First-principles data

We ran r2SCAN on As₄Fe₄Zr₃ in Pm and found that its shear modulus of elasticity is 62.5 GPa, its elastic modulus is 159 GPa, its lateral contraction ratio ν is 0.27, its theoretical density is 7.11 g/cm3, its modulus of hydrostatic compression is 117 GPa and its universal elastic anisotropy index is 0.50.